Computed values

Crystal  Symmetry  Case  Method  PAW-sphere p spin population of the atom [electrons]
monoclinic HfO2  P21/c  Ta(Hf), charge -1, spin 1, about C1 symmetry, nucleus: O with 3 Hf at 2.13 to 2.23 Å and 1 Ta at 2.21 Å, 2.21 Å from the atom with the most spin  HSE06 hybrid DFT  0.012
β-Si3N4  P63/m  Ge on Si's site next to a vacancy of Si, charge -1, spin 1/2, about C1 symmetry, nucleus: N with 3 Si at 1.73 to 1.75 Å, 2.84 Å from the atom with the most spin  HSE06 hybrid DFT  0.016